{"formula": "MoO3", "sg": "Pa-3", "xc": "r²SCAN+U", "magnetic moment per atom [Bohr magnetons per atom]": 0.00}